Relaxed structures from a DFT study of As on Si's site next to Pt on Si's site in Si (Fd-3m)

They can include metastable forms and reference structures, such as a clean host or a free molecule. Learned potentials proposed many of the starting structures, and made any amorphous part.

A periodic cell (AsPtSi214, charge +1), relaxed in HSE06:
216
Lattice="16.3327 0 0 0 0 16.3327 0 -16.3327 0" pbc="T T T"
Si 14.283 -2.05 0.511
Si 11.562 -15.659 0.674
Si 6.133 -15.647 0.686
Si 3.465 -12.867 0.719
Si 8.852 -12.931 0.681
Si 14.311 -12.944 0.672
Si 0.686 -10.2 0.686
Si 6.147 -10.186 0.689
Si 11.577 -10.216 0.68
Si 3.402 -7.48 0.681
Si 8.849 -7.483 0.681
Si 14.29 -7.489 0.676
Si 0.674 -4.771 0.674
Si 6.116 -4.755 0.68
Si 11.554 -4.779 0.674
Si 3.389 -2.022 0.672
Si 8.843 -2.043 0.676
As 0.817 -15.516 0.816
Si 10.21 -14.292 2.041
Si 7.502 -11.559 2.044
Si 12.94 -11.581 2.039
Si 4.774 -8.831 2.044
Si 10.217 -8.846 2.038
Si 15.653 -8.843 2.042
Si 2.041 -6.122 2.04
Si 7.487 -6.116 2.038
Si 12.933 -6.119 2.03
Si 4.752 -3.392 2.039
Si 10.213 -3.399 2.03
Si 15.658 -3.355 1.975
Si 7.49 -0.68 2.042
Si 12.977 -0.674 1.975
Si 4.797 -14.274 2.058
Si 15.669 -14.196 2.137
Si 2.058 -11.536 2.058
Si 2.137 -0.664 2.137
Si 8.852 -15.652 3.402
Si 14.311 -15.66 3.389
Si 6.149 -12.914 3.418
Si 11.574 -12.933 3.399
Si 3.418 -10.183 3.418
Si 8.859 -10.201 3.406
Si 14.297 -10.209 3.401
Si 0.681 -7.48 3.402
Si 6.132 -7.473 3.406
Si 11.575 -7.481 3.398
Si 3.399 -4.759 3.399
Si 8.851 -4.757 3.398
Si 14.292 -4.732 3.368
Si 0.672 -2.022 3.389
Si 6.123 -2.036 3.401
Si 11.6 -2.041 3.368
Si 3.465 -15.614 3.465
Si 0.719 -12.867 3.465
Si 15.653 -6.105 4.743
Si 10.228 -0.679 4.743
Si 2.058 -14.274 4.797
Si 7.502 -14.288 4.773
Si 12.94 -14.293 4.752
Si 4.773 -11.56 4.773
Si 10.217 -11.568 4.765
Si 15.654 -11.536 4.797
Si 2.045 -8.831 4.773
Si 7.49 -8.842 4.764
Si 12.933 -8.847 4.757
Si 4.765 -6.115 4.764
Si 10.208 -6.124 4.756
Si 2.04 -3.392 4.752
Si 7.485 -3.4 4.757
Si 12.936 -3.397 4.751
Si 4.797 -0.678 4.797
Si 15.658 -0.675 4.77
Si 11.577 -15.653 6.116
Si 0.686 -15.647 6.133
Si 6.147 -15.643 6.147
Si 3.418 -12.915 6.149
Si 8.859 -12.926 6.132
Si 14.297 -12.932 6.123
Si 0.689 -10.186 6.147
Si 6.132 -10.201 6.132
Si 11.576 -10.208 6.125
Si 3.407 -7.473 6.131
Si 8.849 -7.483 6.124
Si 14.294 -7.48 6.11
Si 0.68 -4.756 6.116
Si 6.125 -4.757 6.125
Si 11.569 -4.763 6.112
Si 3.401 -2.036 6.123
Si 8.852 -2.039 6.11
Si 14.292 -2.041 6.121
Si 4.774 -14.288 7.502
Si 10.217 -14.295 7.487
Si 15.652 -14.29 7.49
Si 2.045 -11.559 7.502
Si 7.49 -11.569 7.49
Si 12.933 -11.575 7.485
Si 10.208 -8.85 7.482
Si 4.764 -8.842 7.49
Si 15.65 -8.838 7.494
Si 2.038 -6.116 7.487
Si 7.483 -6.125 7.482
Si 12.926 -6.131 7.471
Si 4.757 -3.4 7.485
Si 10.201 -3.406 7.471
Si 15.65 -3.404 7.481
Si 2.043 -0.68 7.49
Si 7.495 -0.683 7.494
Si 12.929 -0.683 7.481
Si 8.849 -15.652 8.849
Si 14.29 -15.656 8.843
Si 8.849 -10.209 8.849
Si 0.681 -7.483 8.849
Si 6.124 -7.483 8.849
Si 11.568 -7.492 8.841
Si 8.841 -4.765 8.841
Si 14.286 -4.774 8.83
Si 0.677 -2.043 8.843
Si 11.558 -2.046 8.83
Si 3.402 -15.652 8.852
Si 0.681 -12.931 8.852
Si 6.132 -12.926 8.859
Si 11.575 -12.934 8.851
Si 3.407 -10.201 8.859
Si 14.294 -10.223 8.852
Si 3.398 -4.757 8.851
Si 6.11 -2.039 8.852
Si 2.041 -14.292 10.21
Si 7.487 -14.295 10.217
Si 12.933 -14.302 10.213
Si 4.765 -11.568 10.217
Si 10.208 -11.576 10.208
Si 15.653 -11.59 10.228
Si 7.483 -8.85 10.208
Si 12.926 -8.861 10.201
Si 2.038 -8.846 10.217
Si 4.756 -6.124 10.208
Si 10.199 -6.134 10.198
Si 15.641 -6.133 10.199
Si 2.031 -3.399 10.213
Si 7.471 -3.406 10.201
Si 12.909 -3.423 10.178
Si 4.743 -0.679 10.228
Si 10.199 -0.692 10.199
Si 15.643 -0.689 10.203
Si 14.266 -2.067 11.529
Si 0.674 -15.659 11.562
Si 6.116 -15.653 11.577
Si 11.554 -15.659 11.554
Si 14.292 -12.965 11.6
Si 3.399 -12.933 11.574
Si 8.851 -12.934 11.575
Si 0.68 -10.216 11.577
Si 6.125 -10.208 11.576
Si 11.569 -10.221 11.569
Si 3.399 -7.481 11.575
Si 8.841 -7.492 11.568
Si 14.286 -7.502 11.558
Si 0.674 -4.779 11.554
Si 6.112 -4.763 11.569
Si 11.557 -4.776 11.557
Si 3.368 -2.041 11.6
Si 8.83 -2.046 11.558
Si 4.752 -14.293 12.94
Si 10.213 -14.302 12.933
Si 2.04 -11.581 12.94
Si 7.485 -11.575 12.932
Si 12.936 -11.582 12.935
Si 10.202 -8.861 12.926
Si 15.65 -8.852 12.929
Si 4.757 -8.847 12.932
Si 12.91 -6.155 12.909
Si 2.031 -6.119 12.933
Si 7.471 -6.131 12.926
Si 4.751 -3.397 12.935
Si 10.178 -3.423 12.909
Si 15.602 -3.442 12.89
Si 7.481 -0.683 12.929
Si 12.89 -0.731 12.89
Si 15.658 -14.357 12.977
Si 1.975 -0.674 12.977
Si 14.283 -15.821 14.283
Si 3.389 -15.66 14.311
Si 8.844 -15.656 14.29
Si 11.6 -12.965 14.292
Si 0.672 -12.944 14.311
Si 6.123 -12.932 14.296
Si 3.401 -10.209 14.296
Si 8.853 -10.222 14.294
Si 14.292 -10.212 14.292
Si 0.677 -7.489 14.29
Si 6.11 -7.48 14.294
Si 11.558 -7.502 14.286
Si 8.83 -4.774 14.286
Si 14.266 -4.803 14.265
Si 3.368 -4.732 14.292
Si 11.529 -2.067 14.265
Si 0.511 -2.05 14.283
Si 6.121 -2.041 14.292
Si 12.929 -8.852 15.65
Si 7.495 -8.838 15.649
Si 10.199 -6.133 15.641
Si 15.643 -6.13 15.643
Si 7.481 -3.404 15.65
Si 12.89 -3.442 15.602
Si 10.203 -0.689 15.643
Si 12.977 -14.358 15.658
Si 7.49 -14.29 15.652
Si 2.137 -14.196 15.669
Si 10.228 -11.59 15.653
Si 15.658 -11.563 15.658
Si 4.797 -11.536 15.654
Si 2.043 -8.843 15.652
Si 4.743 -6.104 15.653
Si 1.975 -3.355 15.658
Si 4.77 -0.674 15.658
Pt 15.74 -0.593 15.74

A periodic cell (AsPtSi214, charge +1), relaxed in HSE06:
216
Lattice="16.3327 0 0 0 0 16.3327 0 -16.3327 0" pbc="T T T"
Si 11.603 -15.683 0.681
Si 0.706 -15.612 0.655
Si 6.141 -15.641 0.675
Si 3.413 -12.913 0.675
Si 8.861 -12.936 0.683
Si 14.295 -12.927 0.679
Si 0.68 -10.204 0.681
Si 6.119 -10.193 0.683
Si 11.571 -10.206 0.686
Si 3.371 -7.451 0.681
Si 8.848 -7.484 0.686
Si 14.299 -7.472 0.7
Si 6.128 -4.759 0.679
Si 11.582 -4.755 0.7
Si 0.688 -4.595 0.672
Si 3.442 -2.016 0.655
Si 8.851 -2.042 0.681
Si 14.46 -2.033 0.672
Si 4.772 -14.282 2.03
Si 10.229 -14.311 2.043
Si 15.661 -14.286 2.032
Si 2.042 -11.564 2.039
Si 7.477 -11.578 2.039
Si 12.929 -11.573 2.042
Si 10.174 -8.88 2.043
Si 15.646 -8.853 2.047
Si 4.743 -8.826 2.043
Si 1.994 -6.058 2.047
Si 7.482 -6.126 2.042
Si 4.768 -3.394 2.032
Si 10.201 -3.408 2.047
Si 7.49 -0.679 2.039
Si 12.996 -0.728 2.047
Si 2.081 -0.64 1.991
Si 12.834 -6.22 2.058
Pt 15.564 -3.49 2.129
Si 0.689 -2.033 3.233
Si 8.855 -15.66 3.402
Si 3.418 -15.637 3.396
Si 14.297 -15.645 3.396
Si 0.682 -12.927 3.398
Si 6.122 -12.932 3.402
Si 11.57 -12.935 3.403
Si 3.394 -10.199 3.402
Si 8.825 -10.23 3.411
Si 14.285 -10.216 3.408
Si 0.66 -7.472 3.394
Si 6.119 -7.485 3.403
Si 11.506 -7.548 3.441
Si 3.409 -4.757 3.396
Si 8.838 -4.769 3.408
Si 11.582 -2.061 3.394
Si 6.128 -2.04 3.398
As 14.155 -4.899 3.538
Si 1.994 -3.409 4.697
Si 15.646 -0.728 4.697
Si 2.038 -14.296 4.752
Si 7.484 -14.3 4.76
Si 12.931 -14.294 4.762
Si 4.755 -11.57 4.76
Si 10.198 -11.585 4.766
Si 15.652 -11.573 4.764
Si 7.469 -8.857 4.766
Si 12.913 -8.88 4.78
Si 2.031 -8.835 4.761
Si 4.761 -6.124 4.763
Si 10.174 -6.141 4.78
Si 7.482 -3.403 4.764
Si 4.758 -0.684 4.752
Si 10.219 -0.691 4.761
Si 15.635 -6.22 4.859
Si 12.834 -3.419 4.859
Si 0.679 -15.683 6.09
Si 6.12 -15.658 6.12
Si 11.572 -15.657 6.121
Si 3.396 -12.934 6.12
Si 8.84 -12.942 6.128
Si 14.29 -12.935 6.124
Si 0.675 -10.206 6.123
Si 6.112 -10.215 6.128
Si 11.553 -10.232 6.14
Si 3.397 -7.482 6.121
Si 8.822 -7.501 6.14
Si 0.66 -4.755 6.111
Si 6.119 -4.764 6.124
Si 14.299 -2.061 6.111
Si 3.371 -2.042 6.09
Si 8.848 -2.047 6.123
Si 14.252 -7.548 6.187
Si 11.506 -4.802 6.187
Si 4.763 -14.291 7.478
Si 10.207 -14.3 7.486
Si 15.651 -14.311 7.465
Si 2.039 -11.568 7.479
Si 7.481 -11.573 7.486
Si 12.927 -11.585 7.495
Si 10.198 -8.856 7.495
Si 15.65 -8.88 7.519
Si 4.754 -8.848 7.486
Si 2.031 -6.123 7.474
Si 7.469 -6.127 7.495
Si 12.913 -6.141 7.519
Si 4.743 -3.404 7.465
Si 10.174 -3.404 7.519
Si 15.646 -3.408 7.492
Si 2.036 -0.686 7.473
Si 7.486 -0.683 7.479
Si 12.932 -0.691 7.474
Si 3.402 -15.652 8.834
Si 8.846 -15.659 8.847
Si 14.292 -15.66 8.838
Si 0.678 -12.936 8.832
Si 6.122 -12.932 8.846
Si 3.395 -10.208 8.847
Si 0.675 -7.484 8.845
Si 3.394 -4.763 8.838
Si 0.68 -2.042 8.843
Si 6.119 -2.044 8.832
Si 11.57 -2.047 8.845
Si 11.565 -12.942 8.854
Si 8.839 -10.215 8.854
Si 14.282 -10.23 8.869
Si 6.112 -7.489 8.854
Si 11.553 -7.501 8.871
Si 8.824 -4.772 8.869
Si 14.285 -4.769 8.855
Si 2.045 -14.284 10.193
Si 7.489 -14.291 10.204
Si 12.933 -14.3 10.209
Si 4.763 -11.566 10.204
Si 10.207 -11.573 10.212
Si 15.654 -11.578 10.216
Si 12.927 -8.857 10.224
Si 2.039 -8.84 10.207
Si 7.481 -8.847 10.212
Si 4.755 -6.121 10.209
Si 10.198 -6.127 10.224
Si 15.652 -6.126 10.212
Si 2.042 -3.4 10.203
Si 7.477 -3.4 10.216
Si 12.929 -3.403 10.212
Si 4.77 -0.676 10.193
Si 10.214 -0.683 10.207
Si 15.654 -0.679 10.203
Si 6.131 -15.651 11.563
Si 11.573 -15.658 11.573
Si 0.685 -15.641 11.552
Si 3.403 -12.924 11.563
Si 8.848 -12.932 11.571
Si 14.291 -12.932 11.571
Si 0.678 -10.193 11.574
Si 6.122 -10.207 11.571
Si 11.565 -10.215 11.581
Si 3.396 -7.481 11.573
Si 8.84 -7.489 11.581
Si 14.29 -7.485 11.574
Si 0.682 -4.759 11.565
Si 6.122 -4.764 11.571
Si 11.57 -4.764 11.574
Si 3.413 -2.036 11.552
Si 8.861 -2.044 11.574
Si 14.295 -2.04 11.565
Si 4.773 -14.281 12.92
Si 10.215 -14.291 12.93
Si 15.663 -14.282 12.921
Si 2.045 -11.554 12.923
Si 7.489 -11.566 12.93
Si 12.933 -11.57 12.939
Si 4.763 -8.839 12.93
Si 10.207 -8.848 12.939
Si 15.651 -8.826 12.95
Si 2.038 -6.113 12.935
Si 7.484 -6.121 12.939
Si 12.931 -6.124 12.932
Si 4.772 -3.391 12.921
Si 15.661 -3.394 12.925
Si 2.062 -0.66 12.9
Si 7.5 -0.676 12.923
Si 12.941 -0.684 12.935
Si 10.229 -3.404 12.95
Si 8.859 -15.652 14.291
Si 3.415 -15.64 14.279
Si 14.297 -15.637 14.276
Si 0.685 -12.913 14.28
Si 6.131 -12.924 14.29
Si 11.573 -12.934 14.297
Si 3.402 -10.195 14.291
Si 8.846 -10.208 14.298
Si 14.292 -10.199 14.299
Si 0.679 -7.451 14.322
Si 6.12 -7.481 14.297
Si 11.572 -7.482 14.296
Si 3.417 -4.757 14.276
Si 8.855 -4.763 14.299
Si 14.297 -4.757 14.284
Si 0.706 -2.016 14.251
Si 6.141 -2.036 14.28
Si 11.603 -2.042 14.322
Si 2.062 -14.261 15.631
Si 7.5 -14.284 15.648
Si 4.77 -11.554 15.648
Si 2.081 -3.352 15.612
Si 4.793 -0.66 15.631
Si 15.702 -0.64 15.612
Si 12.941 -14.296 15.655
Si 10.214 -11.568 15.654
Si 15.654 -11.564 15.651
Si 2.036 -8.834 15.657
Si 7.486 -8.84 15.654
Si 12.932 -8.835 15.662
Si 4.758 -6.113 15.655
Si 10.219 -6.123 15.662
Si 15.646 -6.058 15.699
Si 7.49 -3.4 15.651
Si 12.996 -3.409 15.699
Si 10.22 -0.686 15.658
